Formula & System & Theory & Remark & A_iso(⁷⁵As) [MHz] & Axial hyperfine interaction parameter b for ⁷⁵As (where A∥ = a + 2b) [MHz] \\
\hline
zinc-blende gallium monoarsenide & defect pair of a missing As atom and a Sn-for-Ga substitution, charge +1, spin 1/2, about Cs symmetry, nucleus: As with 4 Ga at 2.44 to 2.50 Å, 2.5 Å from the atom with the most spin & PBEsol on HSE06 geometries & this charge is never the stable one; the isotropic part lacks core polarization; in a test radical the isotropic part was over 25% off the all-electron value & 110 & 12.4 \\